We ran r²SCAN+rVV10 on the reaction AlEt3 → AlEt2* + Et* (AlEt3 = triethylaluminium) at a full inhibitor layer of butanethiol (bound by BuSH → C4H9S* + ½ H2; 5.9 per nm²) on bare Mo(110) (1.54 nm² cell) (remark: not checked against measurements; the inhibitors move aside, over an unknown barrier) and found that its ΔE, separated reactants → adsorbed products is 1.93 eV.